DFT results

Compound & Space group & System & observed & Method & Remark & Result \\
\hline
tetragonal Cu2InBS4 & I-4 & - & - & Boltzmann equation in r2SCAN & - & ratio of coherence conductivity κc to total lattice thermal conductivity κL at room temperature (BTE with the r2SCAN functional) 3.42 %; ratio of κL in the most conductive direction to that in the least conductive at room temperature (Boltzmann transport, r²SCAN) 1.01; 300 K lattice thermal conductivity (LTC) in the lowest-κ direction from r2SCAN Boltzmann transport calculations 4.32 W/(m K); mean ratio of phonon line width to phonon frequency at room temperature (DFT-BTE, r2SCAN) 3.55 %; orientationally averaged κ_lat at room temperature from r2SCAN 4.33 W/(m K) \\
monoclinic La7Rh5 & C2/m & - & - & r2SCAN & - & clean-limit London penetration depth (r2SCAN, with any spin-orbit correction) 88 nm; intrinsic coherence length ξ0 (r²SCAN, SOC-corrected where applicable) 389 nm; product λ⟨ω²⟩ of EPC constant and mean square phonon frequency 38.9 meV²; logarithmic average phonon frequency ω_log in r2SCAN, including any spin-orbit correction 6.4 meV \\
orthorhombic BaTi2O5 & Cmcm & - & - & r2SCAN & - & calculated Eg^dir 2.62 eV \\
tetragonal AgMg2GaS4 (102) & I-42m & - & - & r2SCAN+rVV10 & - & ionization energy 5.88 eV \\
tetragonal NbSiO4 & I4_1/amd & - & - & r2SCAN & - & elastic shear modulus 87 GPa; elastic modulus (E) 230 GPa \\
hexagonal La2O2S & P-3m1 & temperature: 300 & thermal conductivity 0.05 W/(cm K) (hexagonal, single crystal) & HSE06 & - & component of the lattice thermal conductivity tensor along c at room temperature (DFT-HSE06, BTE) 7.94 W/(m K) \\
monoclinic GeTeS & P2_1/c & - & - & r2SCAN+rVV10 & - & elastic shear modulus 11 GPa; elastic modulus (E) 28 GPa \\
monoclinic Zr2AlGe & P2_1/m & - & - & phonons alone in r2SCAN, at 300 K & - & conduction-electron mean free path at room temperature calculated with r2SCAN plus any correction for spin-orbit interaction 8.3 nm; resistivity due to phonon scattering at room temperature, calculated with the r2SCAN functional and any correction for spin-orbit interaction 22.74 micro-ohm cm \\
orthorhombic Gd3FeO6 & Cmc2_1 & - & - & HSE06 & - & calculated Eg^dir 4.48 eV \\
V6O13 & Fmmm & - & - & r2SCAN & the magnetic order is undecided & magnetic moment 0.00 μ_B/atom \\
CaV4O6 & C2/c & temperature: 300 & - & Boltzmann equation in the hybrid HSE06 & without scattering by spins & mean phonon thermal conductivity at room temperature from Boltzmann transport with the HSE06 hybrid functional 9.27 W/(m K); lowest directional lattice thermal conductivity at room temperature from the Boltzmann transport equation with HSE06 6.21 W/(m K); highest-to-lowest directional ratio of lattice thermal conductivity κl at room temperature obtained by solving the BTE with HSE06 2.33 \\
MgHgTe2 & R3m & - & - & r2SCANh & - & volume per atom 34.4 Å^3/atom \\